## Ta5Ge3 (space group I4/mcm)
linear response in r²SCAN results
electron-phonon coupling λ in r2SCAN: 0.46

## YPdZn (space group P-62m)
linear response in r²SCAN results
electron-phonon coupling λ in r2SCAN: 0.68

## Zr$_2$InN MAX phase
linear response in r²SCAN results
electron-phonon coupling λ in r2SCAN: 0.41

## CaTaN$_2$ (calcium tantalum nitride) (space group R$\bar{3}$m, rhombohedral)
linear response in r²SCAN results
electron-phonon coupling λ in r2SCAN: 1.22